Calculated properties

Calculations on Fe substituting for Si in Ba2MgSi2O7 (C2/c) (1 in 8) with r2SCAN+rVV10 yield a total spin magnetic moment of the cell of 4 Bohr magnetons and a maximum spin magnetic moment on a single atom of 2.945 Bohr magnetons.